Computed values

Formula	Symmetry	Case	Method	Frequency of the lowest Γ-point optical mode (negative values denote imaginary frequencies) [cm^-1]
Ba2GaSbO6	P4/mmm	on the lattice of Ba2InSbO6	SevenNet-l3i5 (machine-learned potential)	-83.52
wurtzite CuI	-	-	DFT-PBE	29.62